When SrGeCl₆ [R3̄m] is calculated with SOGGA (remark: doubtful: it relaxed to a cell whose proportions differ from the given one's by over 8%), the mean electronic relative permittivity is 3.018 and the long-wavelength refractive index (mean over directions) is 1.737. When rubidium telluride (RbTe) [Pbam] is calculated with DFT (PBEsol) (remark: doubtful), the mean electronic relative permittivity is 6.857 and the long-wavelength refractive index (mean over directions) is 2.619.